Computed values

MoSTe (space group P3m1), (0001) plane strained biaxially by +1.5% / rev-vdW-DF2 / density of electronic states g(E) within roughly 0.4 eV on either side of the Fermi level: 0.128 states/eV per atom